With PBE, we obtain for the point defect P(Se) (site 1 of 2) in ordered MgS0.5Se0.5 (P3m1) (1 in 8) (remark: doubtful: the moment doesn't fit the electron count, so bands are partly filled on this k-mesh) a net μ_spin per cell of 0.778 Bohr magnetons and a maximum local spin moment of 0.227 Bohr magnetons.

With RPBE, we obtain for a 2D form of Al2PN (remark: doubtful: the cell and its end members may not have kept one structure) a mixing enthalpy ΔH_mix with respect to AlN and AlP in the same 2D structure of 178.4 meV atom⁻¹.

Calculations on the (0001) surface of ordered In0.25Al0.75 (P63/mmc) (5.1 Å film) with PBE yield a specific surface energy of 0.45 J/m².

With PBE, we obtain for 1T-NiTe2 (P-3m1) a density of states N(E) averaged over approximately EF ± 0.2 eV of 0.571 states/eV per atom and an average electron speed at the Fermi level of 5.482 10⁵ m/s.

Calculations on V substituting for Ti in TiTaC2 (Pmmn) (1 in 8) with PBEsol yield a substitution energy of 1.17 eV.

Calculations on ZrMoS4 (Pmma) with PBE+D3(BJ) yield a cell length a of 11.79 Å, a b lattice parameter of 3.311 Å and a c-axis lattice parameter of 5.855 Å.

With PBEsol, we obtain for the (100) surface of MoRuGe2 (P21) (9.8 Å film) a density of states N(E) averaged over approximately EF ± 0.2 eV of 0.781 states/eV per atom.

With r²SCAN, we obtain for the (11-20) surface of CuPt-ordered Ga0.5In0.5As (R3m) (6.2 Å film) an average nearest-neighbor distance of 2.491 Å, a slab thickness between the outermost nuclei of 4.812 Å and a min. internuclear distance of 2.426 Å.